InBAl₂N₄ (space group P3m1)
functional: PBEsol
density: 4.652 g/cm³
mean distance to the nearest neighbour: 1.797 Å
lattice constant a: 3.085 Å
lattice constant c: 10.20 Å
mean distance from the B site to its 4 nearest neighbours: 1.764 Å

YSO (space group P1), ordered Cm structure with 64% unlike-atom pairs
functional: PBEsol
density: 4.296 g/cm³
mean distance to the nearest neighbour: 2.058 Å

Ni4Ag5 (space group I4/mmm)
functional: r2SCAN
density: 9.939 g/cm³
mean distance to the nearest neighbour: 2.520 Å
lattice constant a: 8.201 Å
lattice constant c: 3.846 Å
mean distance from the Ag site to its 12 nearest neighbours: 2.778 Å

SnV₂S₄Se₂ (space group P3m1)
functional: rev-vdW-DF2
density: 4.847 g/cm³
mean distance to the nearest neighbour: 2.545 Å
lattice constant a: 3.232 Å
lattice constant c: 19.19 Å
mean distance from the Sn site to its 6 nearest neighbours: 2.926 Å

AgFe₈ (space group I4/mmm)
functional: r2SCAN
density: 8.206 g/cm³
mean distance to the nearest neighbour: 2.456 Å
lattice constant a: 8.679 Å
lattice constant c: 2.980 Å
mean distance from the Ag site to its 8 nearest neighbours: 2.615 Å

BiFeCu (space group P4/nmm)
functional: PBEsol
density: 10.82 g/cm³
mean distance to the nearest neighbour: 2.620 Å
lattice constant a: 3.926 Å
lattice constant c: 6.536 Å
mean distance from the Bi site to its 9 nearest neighbours: 2.831 Å

AgCaBr₄ (space group I4/mcm)
functional: r2SCAN
density: 4.457 g/cm³
mean distance to the nearest neighbour: 2.679 Å
lattice constant a: 7.221 Å
lattice constant c: 13.36 Å
mean distance from the Br site to its first shell of neighbours: 2.604 Å

Mn₄PdCo₂ (space group I4mm)
functional: PBEsol
remark: not the ground state; doubtful
density: 9.616 g/cm³
mean distance to the nearest neighbour: 2.428 Å
lattice constant a: 2.501 Å
lattice constant c: 24.52 Å
mean distance from the Mn site to its 12 nearest neighbours: 2.473 Å

AlZnAg₂Te₄ (space group Fmm2)
functional: r2SCAN
density: 5.625 g/cm³
mean distance to the nearest neighbour: 2.670 Å

V₂PtCoSi₄ (space group Pm)
functional: PBEsol
density: 7.463 g/cm³
mean distance to the nearest neighbour: 2.373 Å
lattice constant a: 5.829 Å
lattice constant b: 2.806 Å
lattice constant c: 6.374 Å
β of the conventional cell: 91.72 °

Sn₃Cl₈ (space group P2₁/c)
functional: r2SCAN+rVV10
density: 3.583 g/cm³
mean distance to the nearest neighbour: 2.499 Å
lattice constant a: 7.003 Å
lattice constant b: 6.499 Å
lattice constant c: 14.02 Å
β of the conventional cell: 111.6 °

InAuMg₂S₄ (space group Pmm2)
functional: PBEsol
density: 4.341 g/cm³
mean distance to the nearest neighbour: 2.403 Å

SnSi7 (space group P-4m2)
functional: r2SCAN
density: 3.016 g/cm³
mean distance to the nearest neighbour: 2.394 Å
lattice constant a: 3.936 Å
lattice constant c: 11.21 Å
mean distance from the Sn site to its 4 nearest neighbours: 2.543 Å

Sn₄NiMn (space group P4/mmm)
functional: r2SCAN
remark: not the ground state
density: 7.620 g/cm³
mean distance to the nearest neighbour: 2.817 Å
lattice constant a: 3.162 Å
lattice constant c: 12.82 Å
mean distance from the Sn site to its 5 nearest neighbours: 2.852 Å

ordered Zr₀.₂Ti₀.₈O₂ (space group P3̄m1)
functional: r2SCAN+D3(BJ)
density: 4.059 g/cm³
mean distance to the nearest neighbour: 1.996 Å
lattice constant a: 3.036 Å
lattice constant c: 22.68 Å
mean distance from the O site to its 3 nearest neighbours: 1.996 Å

Al₄RhNi₂ (space group R3̄m)
functional: r2SCAN
density: 5.781 g/cm³
mean distance to the nearest neighbour: 2.439 Å
lattice constant a: 4.075 Å
lattice constant c: 19.66 Å
mean distance from the Ni site to its 11 nearest neighbours: 2.582 Å